Ag3Zn3Au2La4 (Fmm2)
functional: MACE-MPA-0 (machine-learned potential)
ΔEf: -0.50 eV per atom

AlGa4CuTe8 (P-42m)
functional: HSE
ΔEf: -0.44 eV per atom

RuNb5 (Cmmm)
functional: SG4
ΔEf: -0.16 eV per atom

In3PS3 (Cm)
functional: HSE
ΔEf: -0.55 eV per atom

CuHfSc2 (P4/mmm)
functional: LAK
remark: doubtful: it includes the strain energy of another functional's geometry
ΔEf: -0.05 eV per atom

α2-AlTi3
functional: DFT-LDA
ΔEf: -0.30 eV per atom
observed: formation enthalpy -100.4 kJ/mol (300 K)

Ca2MgF6 (I4/mmm)
functional: PET-MAD-S 1.6 (machine-learned potential)
ΔEf: -3.97 eV per atom

V3Te (Pm-3n)
functional: GGA-PBEsol
ΔEf: -0.21 eV per atom

BeNaAs (P4/nmm)
functional: SCAN
ΔEf: -0.49 eV per atom

Cu2LaMg (Fm-3m)
functional: SevenNet-l3i5 (machine-learned potential)
ΔEf: -0.17 eV per atom

Ac4N2O2BrCl (C222)
functional: SevenNet-0 (machine-learned potential)
ΔEf: -2.35 eV per atom

Ti2TaC (P6_3/mmc)
functional: HSE
ΔEf: -0.51 eV per atom

Rh2SbAsSe2 (P2_1)
functional: r²SCAN
ΔEf: -0.63 eV per atom

BeLi2Si (F-43m)
functional: GGA-PBEsol
ΔEf: -0.18 eV per atom

InNiRhCd (F-43m)
functional: MS-B86bl
ΔEf: -0.13 eV per atom

Pt2SSe2Te (P3m1)
functional: HSE
remark: doubtful: it includes the strain energy of another functional's geometry
ΔEf: -0.42 eV per atom

Sr4BiAs (Cmcm)
functional: PET-OMAD-S (machine-learned potential)
ΔEf: -0.82 eV per atom

RuTi2Zr (P4mm)
functional: HSE
ΔEf: -0.37 eV per atom

Ga2PSb (I-42d)
functional: MS2
remark: doubtful: it includes the strain energy of another functional's geometry
ΔEf: -0.24 eV per atom

Bi2Li5Cs (P3m1)
functional: optB88-vdW
ΔEf: -0.54 eV per atom

Zn2SeS (Cm)
functional: PBEsol+D3
ΔEf: -0.67 eV per atom

Rb4HClBr2 (P2/m)
functional: optB88-vdW
ΔEf: -1.77 eV per atom

ZrSiSb2 (Amm2)
functional: GGA-PBEsol
ΔEf: -0.47 eV per atom

Zn2MgSe2Te (P3m1)
functional: PET-OMat-S (machine-learned potential)
ΔEf: -0.72 eV per atom